First-principles data

r²SCAN+rVV10 gives a surface Ru atom (bonded to 6 Al and 4 Ru, and to 2 C and Co of the adsorbate; 0.1 Å above the adsorbate-free surface's top heavy atom) beside reacted dicobalt hexacarbonyl tert-butylacetylene (split into C10H9Co2O4 (on Al and Ru), 2 × CO (on Ru) and H (on Ru)) on bare RuAl(110) (coverage 1.00 per nm²) (remark: other products may be lower) a Ru–Co bond length to the adsorbate of 2.59 Å.

ωB97M-V//ωB97X-D3(BJ) gives electron-impact dissociative attachment of WSF$_{4}$ gas forming WF$_{4}$ and S⁻ (remark: not checked against measurements) a 0 K thermochemical threshold energy of 2.50 eV.